non-crystalline ZrO₂ layer over a non-crystalline Al₂O₃ underlayer, Zr atom (bonded to 6 O at 2.04 to 2.31 Å; 3.6 Å from the defect's centre; 3.6 Å into the amorphous ZrO2 from the interface) at an O vacancy (charge +2; 4.2 Å into the amorphous ZrO2 from the interface) in a stack
functional: HSE
remark: one small model of the interface; includes a wider rearrangement of the stack; atoms move off their sites
ground-state Zr partial charge from intrinsic atomic orbitals: 1.61 e